Computed values

formula; space group; functional; remark; result; measured
Ni3Pr2Ge5; Ibam, orthorhombic; r2SCAN meta-GGA; -; "ρ 7.89 g cm⁻³; energy above the convex hull of competing phases 12 meV per atom; electronic DOS g(EF) 0.30 per eV per atom"; -
AlSrBaSbO6; F-43m, cubic; r2SCAN meta-GGA; -; bulk modulus B0 171 GPa; -
AgMnAs2O7; P21/c; r2SCAN+U; -; "shear modulus 25 GPa; modulus of elasticity in tension 68 GPa"; -
IrLa4O7; C2/m, monoclinic; r2SCAN meta-GGA; -; volume per atom 15.5 A^3/atom; -
Sc3Au4Zn2; Amm2; r2SCAN meta-GGA; -; net magnetization 0.00 μB/atom; -
Dy4CoAl; F-43m; r2SCAN meta-GGA; -; volume per atom 24.1 A^3/atom; -
wurtz-stannite GaCd2AgS4; -; G0W0 with the Wannier-Mott model (from r2SCAN); with the binding by the Wannier-Mott model; "calculated optical bandgap at the G0W0/BSE level 2.39 eV; energy of the lowest-lying direct excitonic state at the G₀W₀+BSE level 2.39 eV"; optical gap 2.15 eV (orthorhombic, 300 K)
Fe2Ge3; R-3c; r2SCAN meta-GGA; -; "largest local moment 1.85 Bohr magnetons; magnetisation μ0M 0.00 T; modulus of the electron spin polarization P(EF) 0.00 %; energy advantage of parallel spin alignment over the best alternative arrangement -92 meV per magnetic atom"; -
IrMnLiH6(211) slab; F-43m, cubic; r2SCAN meta-GGA; may be polar; specific surface energy 0.80 J/m2; -
Ca2VO3; P-3m1; r2SCAN+U; -; net magnetization 0.00 μB/atom; -
HgBa5; C2/m, monoclinic; r2SCAN meta-GGA; -; "ρ 4.41 g cm⁻³; cohesive energy of the solid 1.98 eV atom⁻¹; electronic DOS g(EF) 0.96 per eV per atom"; -
Mo2GaAgO8; C2/c, monoclinic; r2SCAN meta-GGA; -; net magnetization 0.00 μB/atom; -